Calculated properties

Crystal, System, Method, Remark, Work function [eV]
CdO, sheet, GGA-PBEsol, -, 4.84
VSe2 (vanadium diselenide), two-dimensional crystal, WC, -, 5.16
SnGeBi4Se8, sheet, vdW-DF-cx, doubtful, 5.71
TaMo3S8, sheet, r²SCAN, -, 6.00
TaSe2 (tantalum diselenide), two-dimensional crystal, WC, -, 5.43
TiZrPTe2, two-dimensional crystal, PW91, -, 5.05
InSc3SeTe5, sheet, GGA-PBEsol, doubtful, 4.75
SnSeTe, two-dimensional crystal, GGA-PBEsol, doubtful, 4.96
NbWSe4, "two-dimensional crystal, strained +0.5% along both in-plane axes", GGA-PBE, -, 5.36
IrMoO4, two-dimensional crystal, DFT-LDA, -, 6.72
NbSnSe4, "two-dimensional crystal, using the NbSnS4 cell parameters", WC, -, 5.22
NbS2 (niobium disulfide), "two-dimensional crystal, uniaxial strain of -3% in the sheet plane, transverse to the shortest primitive vector", GGA-PBE, -, 6.05
SnHfS2Se2, two-dimensional crystal, DFT-LDA, doubtful, 6.33
ordered W0.5Mo0.5Te2, two-dimensional crystal, r²SCAN, -, 4.69
CuSn5O6, sheet, PBE+D3(BJ)+U, doubtful, 5.19
ZrSnSe4, two-dimensional crystal, GGA-PBE, -, 5.77
AgGaSeTe, "two-dimensional crystal, using the InGaSeTe cell parameters", GGA-PBEsol, -, 5.18
Fe2PCl, "two-dimensional crystal, uniaxial strain ε_xx = +1%, x ∥ shortest lattice vector", GGA-PBE, "doubtful: the cells may differ in a second way, such as a distortion that only some of them made, so their differences needn't come from the stated change", 5.49
TiReS3Se, two-dimensional crystal, rVV10, doubtful, 5.68
Zr2VSe6, sheet, HSE, doubtful: this k-mesh is coarse for a metal, 5.77
SnZr2TeS2Se3, two-dimensional crystal, HSE, doubtful: this k-mesh is coarse for a metal, 5.35
HfTe5 (hafnium pentatelluride), two-dimensional crystal, LAK, -, 4.23
NbTeSe, two-dimensional crystal, WC, doubtful, 5.32
VWMoS6, "two-dimensional crystal, using the NbWMoS6 cell parameters", DFT-LDA, -, 6.08
CdSiSeTe2, "two-dimensional crystal, uniaxial strain of -0.5% in the sheet plane, transverse to the shortest primitive vector", GGA-PBE, doubtful, 4.66
ordered Ti0.5Zr0.5BiBr, two-dimensional crystal, MS2, -, 4.40
ordered NbSeS0.5Te0.5, "two-dimensional crystal, in-plane uniaxial ε = +2%, ⊥ shortest lattice translation, other dimensions kept constant", GGA-PBEsol, doubtful, 5.35
VFeCl6, sheet, revPBE, -, 6.33
HfPtSe3Te, sheet, GGA-PBEsol, doubtful, 4.51
ordered FeS0.5Te0.5, "two-dimensional crystal, uniaxial strain of +1.2% in the sheet plane, transverse to the shortest primitive vector", WC, doubtful, 4.31
TaNbS2Se2, "sheet, -0.8% biaxial strain in its plane", GGA-PBE, -, 4.93
TiSe2 (titanium diselenide), two-dimensional crystal, r2SCAN+D3(BJ), -, 5.43